Simulation summary

Within DFT-LDA, Be2TeO [Cm] (remark: doubtful: the cell and its end members may not have kept one structure) is found to have an energy of mixing from BeO and BeTe in the P63mc structure of 342.8 meV/atom.